First-principles data

Formula	System	Method	Remark	Quadrupole coupling C_Q of ¹¹⁵In [MHz]
amorphous In-Zn oxide (In:Zn = 1:2)	In atom (bonded to 5 O; to 6 O without the defect; 2.65 Å from the defect) at an O vacancy with two H 4.3 Å away (charge 0; as two H on metals; the missing O was bonded to 4 In; the metals nearest to the vacant site are In at 2.2 Å, In at 2.7 Å, In at 2.7 Å, In at 2.9 Å and Zn at 3.0 Å)	LAK on r2SCAN geometries	such values missed their lab check, which had only other elements; a learned potential made the glass; includes a lasting rearrangement of the glass	339